Computed values

Ge3 Sn1 V4 Zr4 (#107) by PBEsol → calculated VBM–CBM gap 0.00 eV
Al1 Co3 Sc2 (#166) by PBEsol+DMFT → calculated VBM–CBM gap 0.00 eV
GaAl2BP4 (R3m), -1.2% biaxial strain in the (0001) plane by HSE06 → calculated VBM–CBM gap 1.69 eV
Au1 Ga1 S2 (#166) by AK13 → calculated VBM–CBM gap 1.72 eV
As2 Mg4 O1 (#139) by HSE06 → calculated VBM–CBM gap 1.79 eV
GaAl4As5 (Cm) by HSE06 → calculated VBM–CBM gap 2.10 eV
As1 B4 Ga1 P3 Sb1 (#1) by DSH → calculated VBM–CBM gap 1.60 eV
Mn1 Ni10 Sn1 (#12) by PBEsol+DMFT → calculated VBM–CBM gap 0.00 eV
Hg3 Mg3 Se5 Te1 (#156) by HSE06 → calculated VBM–CBM gap 0.33 eV
O5 Sc2 Se1 Sr3 (#123), keeping the Sr₃Sc₂O₅Te lattice by r2SCAN+D3(BJ)-ATM → calculated VBM–CBM gap 3.43 eV
NaLiBe2Sb2 (P-3m1) by TASK → calculated VBM–CBM gap 1.70 eV
S3 Se2 Te1 Zr3 (#156), -2.4% (0001) biaxial strain by HSE06+D3(BJ) → calculated VBM–CBM gap 0.00 eV
Ba1 Bi2 Ca1 Zn1 (#36), +1.5% (001) biaxial strain by HSE06 → calculated VBM–CBM gap 0.39 eV
Ca1 Ga2 O7 P2 (#155), keeping the CaGa₂As₂O₇ lattice by evGW0@r2SCAN → calculated VBM–CBM gap 6.01 eV
As2 Nb5 P4 Ta1 (#44), -3% (001) biaxial strain by optB88-vdW → calculated VBM–CBM gap 0.00 eV
Ba3Sn2PbO9 (P-3m1) by HSE06 → calculated VBM–CBM gap 1.48 eV
ScGa2Al2N5 (R3m), +1% biaxial strain in the (0001) plane, other dimensions held by GW (G₀W₀@HSE06) → calculated VBM–CBM gap 4.05 eV
CaLaCu4 (Imm2) by HISS → calculated VBM–CBM gap 0.00 eV
GaBiO4 (Cmmm), +2.25% shear strain between [100] and [001] by BEEF-vdW → calculated VBM–CBM gap 0.00 eV
BaBiO2Br (I4mm), on the lattice of BaBiO2I by B3PW91 → calculated VBM–CBM gap 3.19 eV
In1 Lu1 Sc1 Zn1 (#139), +3% (110) biaxial strain by HISS+SOC → calculated VBM–CBM gap 0.00 eV
Ag3 Al1 (#166) by HSE06 → calculated VBM–CBM gap 0.00 eV
β-Si3N4 (P63/m) by DD-RSH-CAM → calculated VBM–CBM gap 7.00 eV; vs expt.: Si3N4 (amorphous): band gap 5.0 eV (298 K)
rhombohedral perovskite LaAlO₃, (0001) biaxial strain, ε∥ = -4.5%, ε⊥ = 0 by HISS → calculated VBM–CBM gap 5.71 eV; vs expt.: unstrained LaAlO3 (perovskite, R-3c): band gap 5.6 eV